C2H2 on Si(100)-(2×1) where every dimer carries one OH on one atom and one H on the other, the OH always on the same side of the row, coverage 0.85 per nm², reacted: 2 of its C on 1 Si, inserted into a surface bond, and in the surface 1 Si-Si bond opened
functional: RPBE-D3//r²SCAN+rVV10
remark: not checked against measurements; other products may be lower
energy of reactive adsorption from the gas phase, negative for exothermic adsorption: -1.92 eV

SiH4 adsorbed on bare 4H-SiC(11-20), coverage 0.93 per nm², reacted: split into SiH3 (on C) and H (on Si), 1 Si-H bond opened
functional: ωB97M-V//r²SCAN+rVV10
remark: the same calculation in r2SCAN+rVV10 missed its lab check; other products may be lower
energy of reactive adsorption from the gas phase, negative for exothermic adsorption: -3.01 eV

O3 on clean Ru(0001), coverage 0.99 per nm², reacted: split into 3 × O (on Ru), 2 O-O bonds opened
functional: r²SCAN+rVV10
remark: this method missed its lab check
energy of reactive adsorption from the gas phase, negative for exothermic adsorption: -10.79 eV

HCl adsorbed on Ge(100)-(2×1), with one OH and one H on each dimer, and every OH on the same side of the row, coverage 0.78 per nm², reacted: split into Cl (on Ge) and OH2 (with OH from the surface, unbound), 1 Cl-H bond opened
functional: r²SCAN+rVV10
remark: not checked against measurements; other products may be lower
energy of reactive adsorption from the gas phase, negative for exothermic adsorption: -1.23 eV